[DFT-LDA] Hf2S2Se4Sn (P3m1, trigonal): theoretical bandgap energy = 0.25 eV
[r²SCAN] Ag2GeS3 (Cc), -1% biaxial strain in the (010) plane (remark: without LO-TO splitting): maximum zone-center phonon frequency (no LO-TO splitting) = 418 cm-1
[GGA-PBEsol] hexagonal tantalum diboride: density of states within about 0.4 eV of the Fermi energy = 0.326 states/eV per atom, unscreened plasma energy averaged over polarisation directions = 9.266 eV, free-carrier plasma energy in the ab plane = 9.149 eV, ħω_p,c = 9.495 eV, directionally averaged resistivity–mean free path product = 5.657 10⁻¹⁶ Ω m², basal-plane resistivity scaling figure of merit (ρ_0λ) = 5.731 10⁻¹⁶ Ω m²
[DFT-LDA] NaLiAl2Se4 (I-4): formation energy = -1.03 eV/atom